First-principles data

| formula | symmetry | case | functional | remark | formation enthalpy [eV] |
|---|---|---|---|---|---|
| W$_2$Mo$_2$Te$_5$SSe$_2$ | Cm, no. 8 | neutral Te vacancy (site 5 of 5), 24-atom cell, from the pure elements | rVV10 | - | 2.11 |
| W3MoS4Se4 | P1 | neutral Se interstitial, 24-atom cell, from the pure elements | PBE+D3(BJ) | - | 3.27 |
| Al$_6$As$_2$PSb$_3$ | P31m, no. 157 | neutral As vacancy, 36-atom cell, from the pure elements | LDA | doubtful: it includes the strain energy of another functional's geometry | 3.79 |
| HfTiZr$_2$O$_8$ | I$\bar{4}$2m, no. 121 | neutral Ti antisite on the Zr site, 24-atom cell, from the pure elements | PET-OMAD-S (machine-learned potential) | - | 1.38 |
| SiO$_2$ (silica) | Pna2$_1$, no. 33 | neutral O vacancy (site 1 of 2), 24-atom cell, Si-rich | PBE | - | 0.81 |
| NbWS$_2$Se$_2$ | - | neutral Se vacancy (next to 2 Nb and 1 W) in a sheet, 36-atom cell, from the pure elements | MACE-MPA-0 (machine-learned potential) | - | 2.20 |
| BiSb$_3$SeTe$_5$ | Cm, no. 8 | neutral Se antisite on the Sb site (site 2 of 3), 30-atom cell, from the pure elements | MACE-MPA-0 (machine-learned potential) | doubtful: it includes the strain energy of another functional's geometry | 0.96 |
| SnGeSeTe | R3m | neutral Cu interstitial, 28-atom cell, from the pure elements | PET-MAD-S 1.6 (machine-learned potential) | - | 1.02 |
| AgNO$_2$ (silver nitrite) | Imm2, no. 44 | neutral N vacancy, 32-atom cell, from the pure elements | SevenNet-0+D3(BJ) (machine-learned potential) | - | 1.23 |
| WGeSi | Cmcm, no. 63 | neutral Ge antisite on the Si site, 36-atom cell, from the pure elements | PBEsol | - | 0.62 |
| SnGa$_4$Se$_7$ | Pc, no. 7 | neutral Sn antisite on the Se site (site 6 of 7), 24-atom cell, from the pure elements | WC | doubtful: it includes the strain energy of another functional's geometry | 1.95 |
| MnPtSb | F$\bar{4}$3m, no. 216 | neutral Sb antisite on the Mn site, 24-atom cell, from the pure elements | r²SCAN | doubtful: it includes the strain energy of another functional's geometry | 1.43 |
| SiGe | Ama2, no. 40 | neutral Ge vacancy (next to 1 Ge and 3 Si), 32-atom cell, Ge-rich | PET-MAD-S 1.6 (machine-learned potential) | doubtful: a label or description may not fit the structure that was computed | 3.06 |
| 4H-silicon carbide | P6$_3$mc, no. 186 | neutral Si antisite on the C site (site 1 of 2), 32-atom cell, C-rich | PET-MAD-S 1.6 (machine-learned potential) | - | 5.80 |
| WSiC$_2$ | P3m1, no. 156 | neutral Si vacancy, 36-atom cell, from the pure elements | PET-OMAD-S (machine-learned potential) | - | 3.99 |
| GeSi2C2Sn | Cm | neutral Ge vacancy, 36-atom cell, from the pure elements | r²SCAN | - | 1.39 |
| ZrSi$_2$ (zirconium disilicide) | Fddd, no. 70 | neutral interstitial N, 36-atom cell, Si-rich | LDA | doubtful: it includes the strain energy of another functional's geometry | -0.76 |
| germanium disulfide-II | - | neutral interstitial Li, 30-atom cell, Ge-rich | PET-MAD-S 1.6+D3(BJ) (machine-learned potential) | - | -2.37 |
| HfZrN$_2$ | P4/mmm, no. 123 | neutral Zr antisite on the Hf site, under -0.8% of biaxial strain in the (001) plane, 32-atom cell, from the pure elements | PET-OMat-S (machine-learned potential) | - | -0.05 |
| stannite copper cadmium tin sulfide | I$\bar{4}$2m, no. 121 | neutral Cd vacancy, 32-atom cell, from the pure elements | PBE | - | 1.97 |
| natisite-type lithium titanium silicate | - | neutral Si vacancy, 36-atom cell, from the pure elements | MACE-MPA-0 (machine-learned potential) | - | 14.12 |
| tetragonal lead titanate | - | neutral Ti interstitial, 30-atom cell, from the pure elements | PBEsol | - | 1.38 |
| SnSiO$_4$ | Cmmm, no. 65 | neutral Sn antisite on the Si site, 24-atom cell, from the pure elements | PBE+D3 | doubtful: it includes the strain energy of another functional's geometry | 3.09 |
| In3NPAs | P3m1 | neutral N vacancy, 24-atom cell, from the pure elements | PBE | - | -0.15 |
| Nb$_2$W$_2$CN$_3$ | Pm, no. 6 | neutral N vacancy (site 1 of 3), 24-atom cell, from the pure elements | PBEsol | - | 3.48 |
| ReNCl4 | I4 | neutral Cl-on-N antisite, 24-atom cell, from the pure elements | PET-OMat-S (machine-learned potential) | doubtful: it includes the strain energy of another functional's geometry | -0.62 |
| InAlN$_2$ | R$\bar{3}$m, no. 166 | neutral In antisite on the Al site, 28-atom cell, from the pure elements | PBEsol | - | 3.34 |
| Nb$_3$Ag | P2/m, no. 10 | neutral Ag antisite on the Nb site (site 1 of 2), 32-atom cell, Nb-rich | PBEsol | - | 0.31 |
| zinc aluminate spinel | Fd$\bar{3}$m, no. 227 | neutral Zn vacancy, 28-atom cell, from the pure elements | LDA | doubtful: it includes the strain energy of another functional's geometry | 6.77 |
| WMoO$_4$ | P$\bar{6}$m2, no. 187 | neutral Mo antisite on the W site, 24-atom cell, from the pure elements | optB88-vdW | doubtful: it includes the strain energy of another functional's geometry | -0.06 |
| In2PSb | P-4m2 | neutral P vacancy, 32-atom cell, from the pure elements | PBEsol | - | 2.09 |
| KCl | Immm | neutral Cl vacancy, under -1% of biaxial strain in the (110) plane, 32-atom cell, Cl-rich | r²SCAN | - | 4.90 |